Computed values

formula & space group & functional & distance between the nearest nitrogen and hydrogen atoms [Å] & distance between the nearest barium and nitrogen atoms [Å] \\
\hline
Ba(NH$_{2}$)$_{2}$ & No. 141 & DFT (r2SCAN) & 1.02 & 2.79 \\